DFT results

Y2Si2Se7 in C2/m was studied in r²SCAN, where its mean atomic volume equals 28.4 Å³ per atom. Se2S in C2, monoclinic was studied in GLLB-SC (remark: doubtful), where its mh* (harmonic average over directions) equals 0.534 m_e. AgPt in Pmmn, orthorhombic was studied in HSE, where its computed E_gap equals 0.00 eV. Within MS-B86bl, TaPd6Zn in P4/mmm (at 9 GPa) (remark: doubtful) is found to have a DOS within ~0.2 eV of EF of 0.421 states/eV per atom. Sc4FeCo in P4/mmm was studied in WC, where its DOS within ~0.2 eV of EF equals 0.669 states/eV per atom, its spin polarisation near the Fermi level equals 9.98 % and its highest spin magnetic moment among all atomic sites equals 0.680 μB. Within WC, Ba3GeTe4 in P4/mmm is found to have an average electron effective mass of 0.19 m_e. Pd4Au4Ge in I4/mmm, tetragonal was studied in MACE-MPA-0 (machine-learned potential), where its ΔEf equals -0.11 eV/atom. Li3ScAs2 in P-3m1 was studied in vdW-DF-cx (remark: doubtful: it includes the strain energy of another functional's geometry), where its ΔEf equals -0.93 eV/atom.